Computed values

amorphous SiO2 slab bearing 4.1 OH per square nanometer of surface, band of the bend of CH bonded to two C and Hf (the 2nd highest in wavenumber of 6 such; one mode per cell) at the reacting site before the step O-H* + (O)2Hf(C5H5)(NMe2)* → (O)3Hf(C5H5)* + HNMe2 (earlier: HfCp(NMe2)3 binds at O-H and loses NMe2 as HNMe2, then the grafted group loses NMe2 as HNMe2 to another O-H), computational cell 1.5 nm² in area by rev-vdW-DF2 (remark: not checked against measurements; one small patch, and a learned potential made the glass) → out-of-plane IR intensity per cell 0.0 km/mol